Calculated properties

With rVV10, we obtain for trigonal ZrMoSe3Te (P3m1) a DOS within ~0.2 eV of EF of 0.300 states/eV per atom, a Voigt–Reuss–Hill shear modulus of 26.01 GPa, a VRH Young's modulus of 63.75 GPa, an elastic constant C11 of 104.7 GPa, an elastic constant C12 of 19.57 GPa and an elastic constant C13 of 17.14 GPa.